Simulation summary

* tantalum (Im-3m), Ta-site Y impurity at the edge dislocation (b = 1/2⟨111⟩), Burgers vector 1/2⟨111⟩, line along ⟨112⟩, glide plane (110), one defect per 8.0 Å of line: GGA-PBEsol distance from Y to its nearest atom (at the core) 2.94 Å, Löwdin charge of Y (at the core) -0.18 e, distance of its best site from the core's centre 1.8 Å, excess Voronoi volume of its best site in the clean core 11.4 %
* amorphous indium gallium zinc oxide with an atomic ratio of In:Ga:Zn = 1:3:2, Ga atom (bonded to 4 O; 3.27 Å from the defect) at an O vacancy (charge +2; the missing O was bonded to 1 In, 2 Ga and 1 Zn; nearest metals In at 2.0 Å, Ga at 2.3 Å, Zn at 2.4 Å, Ga at 2.4 Å and In at 2.7 Å): LAK on r2SCAN geometries (remark: such values missed their lab check; a learned potential made the glass; includes a lasting rearrangement of the glass) quadrupole coupling C_Q of ⁷¹Ga -9.9 MHz
* freestanding Hf0.5Zr0.5O2 membrane with (001) faces and 2 cation layers, derived from the monoclinic P21/c polymorph, Hf and Zr in alternate planes, with 2 H2O taken up on each face per 27 Å² cell: one-shot HSE06 on r2SCAN+rVV10 orbitals and geometries (remark: not checked against measurements) energy relative to the bulk monoclinic (P21/c) phase and free H2O at 0 K 27.4 meV per cation
* Hf(N(CH3)2)(NH2)Cp adsorbed on Hf/N-terminated HfN(100): r2SCAN+rVV10//rev-vdW-DF2 (remark: the same calculation in rev-vdW-DF2 missed its lab check) formation energy (against Hf(s), CH4(g), NH3(g) and H2(g)) 3.38 eV
* the reaction cyclo[C(CH3)(NCH3)N(CH3)SiH]* → SiHC(CH3)(NCH3)2* on Co(0001): RPBE//rev-vdW-DF2 (remark: the barrier may be far too high, as the path may not begin at the reactant's lowest pose; only an estimate, as no saddle converged) activation barrier from the adsorbed reactant 2.49 eV
* SiH3CH3* splitting into CH3* and SiH3* on the (111) facet of C54-TiSi2, Si-terminated, with 1.7 C6H6 per nm² preadsorbed, 1.82 nm² cell: harmonic transition-state theory on rev-vdW-DF2 (remark: this method missed its lab check on clean surfaces' barriers; an adsorbed state may be short-lived) log10 of the forward rate constant in s⁻¹ (200 °C) 3.4, log10 of the forward rate constant in s⁻¹ (300 °C) 4.9, log10 of the forward rate constant in s⁻¹ (400 °C) 6.0
* monoclinic hafnium oxide, barium substituting for hafnium next to a hydrogen interstitial, charge 0, spin 1/2, about C1 symmetry, nucleus: H with 1 O at 0.97 Å, 1 Hf at 2.37 Å and 1 Ba at 2.95 Å, part of the defect, 5.6 Å from the atom with the most spin: HSE (remark: this charge is never the stable one) isotropic ¹H hyperfine coupling a 0.01 MHz, axial ¹H hyperfine coupling b (A∥ = a + 2b) 0.72 MHz, net spin on the atom (in its Voronoi cell) 0.000 electrons
* Li atom occupying an Ir site in amorphous Ir45Ta55, mean over sites: r²SCAN (remark: not checked against measurements; a learned potential made the glass; only 2 sites gave a value; sites were chosen for an easy hop of the host's atom) binding energy to a neighbouring Ir vacancy (positive if they attract) -0.25 eV
* amorphous indium gallium zinc oxide with an atomic ratio of In:Ga:Zn = 10:1:1, In atom (bonded to 6 O; 3.64 Å from the defect) at an O vacancy with one H 2.5 Å away (charge -1; as H on metal; the missing O was bonded to 2 In and 1 Ga; the metals nearest to the vacant site are In at 1.4 Å, Ga at 1.6 Å, In at 2.2 Å, In at 3.2 Å and In at 3.5 Å): r²SCAN (remark: such values missed their lab check, which had only other elements; a learned potential made the glass; metals trap two of the electrons, and in HSE06 such forms are almost never as stable as charge +1) quadrupole coupling C_Q of ¹¹⁵In -200 MHz, field-gradient asymmetry η 0.32
* Σ5 (210)[001] symmetric tilt coincidence-site-lattice boundary in CsCl-type NiAl with W occupying the Ni site, substituting for Ni 0.3 Å from the boundary plane, one solute atom per 0.73 nm²: r²SCAN (remark: not checked against measurements) segregation energy from a substitutional site in bulk NiAl (negative if bound) -0.23 eV
* amorphous In-Ga oxide (In:Ga = 1:5), O atom (bonded to 1 In and 3 Ga; 2.94 Å from the defect) at an O vacancy holding two H (charge +2; as one H on metal and a hydroxyl; the missing O was bonded to 3 Ga; nearest metals Ga at 1.9 Å, Ga at 2.2 Å, Ga at 2.3 Å, In at 3.5 Å and Ga at 3.7 Å): r²SCAN (remark: not checked against measurements; a learned potential made the glass; without the cell's charged background, about 0.2 eV higher per unit of positive charge; with the core hole its sign may differ) initial-state O 1s binding-energy shift (relative to its element's mean in the defect-free film) 0.56 eV, initial-state O 1s binding-energy shift (relative to the same atom without the defect) 0.03 eV
* a-Ta2O5 with OH coverage of 4.7 nm⁻², N atom (in C8H26HfN4; bonded to H, 2 C and Hf; donating an H bond to O; one of 2 alike) of reacted Hf(NMe2)4 (turned into C8H26HfN4 (with H2 from the slab, on O)), coverage 0.79 per nm²: PBEsol ΔSCF on r2SCAN+rVV10 geometries (remark: its lab check passed, but had no case like this; one small patch, and a learned potential made the glass; the surface is metastable, as it has a lower form; other products may be lower) core-level N 1s binding energy (from the vacuum level of the adsorbate-free surface, calibrated to one measured line) 404.84 eV